According to HSE06, Fe1 La1 O6 Ru2 (space group R3) (under biaxial strain of +1.2% in the (0001) plane) has a theoretical band gap of 0.00 eV.
At the PBEsol level, C4 O7 S1 (space group R3) shows a theoretical band gap of 2.35 eV.